pristine TiN(100), reaction MoCl5 → MoCl4* + Cl* at a full inhibitor layer of 1,3-diisopropylimidazol-2-ylidene (bound by IiPr → C9H15N2* + ½ H2; 1.7 per nm²), less one molecule per cell,, A = 1.78 nm² per cell / r2SCAN+rVV10 (remark: its electronic state is in doubt) / Bader charge of the reacting Ti atom at the transition state: 1.78 e / Bader charge of the reacting Mo atom at the transition state: 1.36 e / Bader charge of the reacting Cl atom at the transition state: -0.70 e
bare W(110), reaction C11H26NSi* → C8H17* + C3H9NSi* at a full inhibitor layer of (dimethylamino)dimethyl(octyl)silane (bound by SiMe2(nOct)(NMe2) → SiC11H26N* + CH3*; 1.3 per nm²), 1.48 nm² cell / transition-state theory on optB88-vdW//r2SCAN+rVV10 (remark: r2SCAN+rVV10 missed its lab check on layers' densities and losses; an unconfirmed saddle; the saddle may be that of another motion; with estimated vibrations) / Arrhenius activation energy of the forward reaction at 250 °C: 0.68 eV / decadic logarithm of the rate constant for the forward step in s⁻¹ at 250 °C: 6.9 / base-10 logarithm of the per-site forward rate in s⁻¹ at 250 °C, assuming no reverse reaction: 6.9